Simulation summary

Within DFT (PBEsol), WAu9Sn2 (#1) (middle pair) (remark: doubtful: the reference from which the result counts may be unsound) is found to have an interaction energy of the pair (negative for attraction) of -0.314 eV.
Within hybrid DFT (HSE06), ScIn3GaN5 (#160) is found to have a computed smallest direct gap of 1.431 eV.
Within DFT (r2SCAN), a Ga atom occupying a Pd lattice site in PdNb2S4Se2 (#12) (1 in 5) is found to have a density of states within about 0.4 eV of the Fermi level of 0.153 states/eV per atom.
Within vdW-DF-C09, a neutral Cu interstitial in RbLuO2 (P63/mmc) (32-atom cell, from the pure elements) (remark: doubtful: it includes the strain energy of another functional's geometry) is found to have a formation energy of 5.12 eV.
Within mBEEF, FrTl2Cl3 (#139) is found to have a computed band gap of 3.82 eV.
Sn substituting for Ga in TiIr2Ga (P4/mmm) (1 in 8) was studied in r2SCAN+SOC, where its substitution energy equals 1.20 eV.
An Au atom occupying a Pd lattice site in YPt5Pd2 (#55) (1 in 8) was studied in r2SCAN+SOC (remark: doubtful: it includes the strain energy of another functional's geometry), where its substitution energy equals 0.21 eV.
Within PET-OMAD-S (machine-learned potential), InAlNSb(11-20) surface (#156) (3.9 Å film) is found to have a surface energy of 0.23 J/m2.